Calculated properties

| Formula | Space group | Case | Functional | Result |
|---|---|---|---|---|
| ZnCaGe | No. 194 | - | DFT-PBEsol | density of electronic states g(E) within roughly 0.2 eV on either side of the Fermi level 0.202 states/eV per atom; G_Hill 43.22 GPa; Hill Young's modulus E_H 102.8 GPa; c11 152.5 GPa; c12 36.19 GPa; c13 28.87 GPa |
| Zr₂HfSTe₅ | No. 8 | -1% biaxial strain parallel to (001) | r2SCAN+rVV10 | density of electronic states g(E) within roughly 0.2 eV on either side of the Fermi level 0.179 states/eV per atom |
| antiperovskite GaNi₃C | - | - | BLYP | density of electronic states g(E) within roughly 0.2 eV on either side of the Fermi level 0.535 states/eV per atom |
| W₅Ta₄Cu | No. 123 | - | DFT-r2SCAN | density of electronic states g(E) within roughly 0.2 eV on either side of the Fermi level 0.566 states/eV per atom |